compound & system & method & length of the new Ge-Ge bond in the product [Å] & length of the new Ge-Si bond in the product [Å] \\
\hline
H-terminated Si(001)-(2×1) except at the reaction site & reaction Ge2H6(g) → GeH3* + GeH3* (dissociative adsorption; GeH3 goes to the Ge atom and GeH3 to the Si atom) at neighbouring atoms of two dimers in one row (bare Si and bare Ge), A = 2.36 nm² per surface cell & r²SCAN+rVV10 & 2.42 & 2.38 \\